Simulation summary

Ni$_{2}$RuPd (P4/mmm, no. 123) by r2SCAN => nearest-neighbour Ni–Ru distance 2.53 Å, distance between nearest palladium atoms 2.63 Å